Relaxed structures from a DFT study of one H2 molecule on free-standing monolayer h-BN with a 16-atom hole (four rings, fused as in pyrene) whose 10 rim atoms each carry one H; the relaxed defect's two sides differ

They can include metastable forms, forms that only their symmetry keeps from distorting, and reference structures, such as a clean host or a free molecule. Many lattices were held, and may come from another functional. Learned potentials proposed many of the starting structures, and made any amorphous part.

A sheet (56 B, 12 H and 56 N atoms), relaxed in r2SCAN+rVV10:
124
Lattice="19.9864 0 0 -9.9932 17.3087 0 0 0 14" pbc="T T F"
H 19.192 0.494 6.637
H 16.442 0.11 6.674
N 6.827 14.76 6.748
H 7.7 15.262 6.715
N 5.577 16.916 6.714
B 14.363 0.354 6.773
N 14.362 1.808 6.791
H 16.619 1.944 6.752
B 13.109 2.525 6.843
B 15.584 2.54 6.799
B 6.871 13.343 6.822
N 4.358 14.773 6.823
B 3.117 15.5 6.849
B 5.607 15.494 6.757
N 3.117 16.945 6.828
B 11.865 0.357 6.873
N 11.864 1.802 6.871
B 10.618 2.522 6.916
N 10.618 3.965 6.919
N 13.113 3.966 6.868
N 15.607 3.963 6.863
B 11.865 4.686 6.899
B 14.36 4.69 6.878
B 16.867 4.686 6.921
N -3.125 6.131 6.941
N 9.37 6.127 6.946
N 11.867 6.127 6.913
N 14.364 6.129 6.907
B 10.618 6.847 6.928
B 13.116 6.848 6.915
B 15.615 6.85 6.93
N -4.373 8.292 6.949
N 8.12 8.289 6.947
N 10.618 8.288 6.926
N 13.117 8.289 6.928
B 9.368 9.006 6.928
B 11.868 9.006 6.928
B 14.366 9.012 6.946
N 9.368 10.448 6.911
N 11.868 10.447 6.934
N 6.873 10.454 6.918
B 5.621 11.177 6.914
B 8.121 11.173 6.895
B 10.618 11.157 6.917
N 3.12 12.615 6.918
N 5.622 12.615 6.868
N 8.133 12.62 6.855
N 10.619 12.603 6.907
B 1.872 13.338 6.931
B 4.369 13.336 6.869
B 9.379 13.318 6.868
B 11.86 13.32 6.941
H -8.175 14.514 6.939
H 9.428 14.512 6.851
N 1.869 14.78 6.904
B 0.623 15.502 6.934
N 0.623 16.946 6.921
B 6.874 0.361 7.044
B 9.369 0.358 6.961
N 6.879 1.804 7.043
N 9.371 1.802 6.957
B 8.127 2.524 6.997
H 18.117 3.005 6.961
N -1.87 4.012 6.967
N 8.123 3.966 6.99
B -0.624 4.698 7.01
B 6.877 4.69 7.015
B 9.371 4.686 6.952
N -0.624 6.142 7.005
N 1.877 6.128 7.048
N 4.375 6.126 7.04
N 6.873 6.129 6.996
B 3.123 6.848 7.035
B 5.622 6.849 7.008
B 8.121 6.848 6.963
B -1.873 6.854 6.976
B 0.626 6.853 7.022
N -1.875 8.296 6.982
N 0.627 8.295 7.01
N 3.125 8.291 7.01
N 5.623 8.291 6.984
B -3.123 9.014 6.971
B -0.624 9.014 6.995
B 1.875 9.014 7.002
B 4.373 9.012 6.983
B 6.871 9.012 6.95
N -5.623 10.454 6.965
N -3.123 10.455 6.984
N -0.625 10.456 6.992
N 1.874 10.455 6.982
N 4.373 10.454 6.951
B -4.371 11.175 6.984
B -1.874 11.177 6.992
B 0.625 11.176 6.982
B 3.122 11.175 6.952
B 13.115 11.173 6.957
N -6.882 12.619 6.975
N -4.372 12.614 7.005
N -1.874 12.619 6.998
N 0.623 12.618 6.969
B -5.62 13.339 7.013
B -3.123 13.34 7.012
B -0.625 13.339 6.982
N -3.118 14.784 7.029
N -0.625 14.782 6.976
B -1.872 15.503 7.005
N -1.873 16.948 7.005
B 4.389 0.375 7.129
N 4.388 1.808 7.121
B 3.149 2.525 7.134
B 5.64 2.531 7.074
H 0.624 3.001 7.066
N 0.621 4.009 7.055
N 3.13 3.952 7.095
N 5.629 3.969 7.056
B 1.871 4.682 7.07
B 4.377 4.686 7.065
N -5.575 14.755 7.057
H -6.447 15.259 7.068
B -4.37 15.502 7.06
N -4.377 16.956 7.083
H 2.14 1.885 7.175
H -6.662 17.129 7.171
H 19.025 0.502 7.363

A sheet (56 B, 12 H and 56 N atoms), relaxed in r2SCAN+rVV10:
124
Lattice="19.9864 0 0 -9.9932 17.3087 0 0 0 14" pbc="T T F"
H 18.983 0.458 6.637
H 16.618 1.942 7.016
H 18.118 3.009 7.016
N -1.869 4.017 7.037
N 14.364 1.808 7.11
B 13.11 2.525 7.127
B 15.584 2.54 7.06
H 0.626 3.004 7.08
N 0.622 4.012 7.097
N 13.114 3.966 7.117
N 15.608 3.964 7.061
B -0.622 4.701 7.08
B 11.866 4.687 7.145
B 14.36 4.691 7.098
B 16.867 4.689 7.06
N -3.124 6.133 7.096
N -0.623 6.145 7.117
N 14.364 6.13 7.119
B -1.873 6.856 7.122
B 15.616 6.852 7.123
H 16.447 0.114 7.184
B 6.874 0.362 7.243
B 9.37 0.359 7.211
B 11.867 0.358 7.18
B 14.366 0.356 7.159
N 4.386 1.808 7.239
N 6.878 1.805 7.228
N 9.371 1.802 7.195
N 11.865 1.802 7.158
H 2.137 1.885 7.223
B 3.147 2.525 7.217
B 5.639 2.532 7.228
B 8.127 2.525 7.207
B 10.619 2.523 7.171
N 3.129 3.952 7.191
N 5.628 3.969 7.216
N 8.123 3.966 7.2
N 10.619 3.965 7.164
B 1.872 4.683 7.153
B 4.376 4.686 7.206
B 6.877 4.69 7.21
B 9.371 4.687 7.184
N 1.878 6.129 7.17
N 4.375 6.127 7.21
N 6.873 6.129 7.214
N 9.37 6.128 7.191
N 11.867 6.128 7.157
B 3.123 6.849 7.202
B 5.623 6.85 7.221
B 8.121 6.849 7.212
B 10.619 6.847 7.185
B 13.117 6.849 7.152
B 0.627 6.854 7.157
N -4.372 8.294 7.16
N -1.874 8.298 7.159
N 0.627 8.296 7.186
N 3.125 8.292 7.221
N 5.623 8.291 7.236
N 8.12 8.289 7.23
N 10.619 8.288 7.208
N 13.117 8.29 7.182
B -3.122 9.015 7.175
B -0.623 9.016 7.186
B 1.875 9.015 7.214
B 4.373 9.013 7.237
B 6.871 9.012 7.243
B 9.369 9.006 7.232
B 11.869 9.006 7.212
B 14.366 9.013 7.188
N 11.869 10.447 7.244
N -5.622 10.455 7.223
N -3.122 10.456 7.21
N -0.624 10.457 7.214
N 1.875 10.456 7.232
B -4.371 11.176 7.231
B -1.873 11.178 7.222
B 0.625 11.177 7.23
B 3.123 11.176 7.245
N -1.873 12.62 7.241
N 0.624 12.619 7.24
N 3.121 12.616 7.248
B -0.624 13.34 7.24
B 1.873 13.339 7.24
N -0.624 14.783 7.237
N 1.87 14.782 7.229
N 4.361 14.775 7.235
B -1.872 15.504 7.244
B 0.624 15.503 7.224
B 3.119 15.501 7.216
B 5.611 15.497 7.231
N -1.873 16.949 7.236
N 0.624 16.947 7.204
N 3.12 16.946 7.182
N 5.582 16.919 7.192
B 4.387 0.376 7.261
N 9.369 10.448 7.258
N 4.374 10.455 7.251
N 6.874 10.454 7.261
B 5.622 11.177 7.262
B 8.123 11.173 7.27
B 10.619 11.156 7.267
B 13.116 11.173 7.25
N -6.881 12.619 7.283
N -4.371 12.615 7.257
N 5.624 12.616 7.268
N 8.134 12.62 7.289
N 10.62 12.603 7.299
B -5.619 13.339 7.281
B -3.122 13.341 7.253
B 4.371 13.337 7.252
B 6.873 13.344 7.276
B 9.38 13.318 7.31
B 11.861 13.319 7.309
H -8.175 14.513 7.339
H 9.429 14.512 7.337
N -5.574 14.756 7.297
N -3.118 14.785 7.26
N 6.83 14.763 7.264
H -6.446 15.259 7.308
H 7.705 15.263 7.264
B -4.37 15.503 7.275
N -4.377 16.957 7.264
H -6.665 17.129 7.275
H 19.141 0.431 7.363
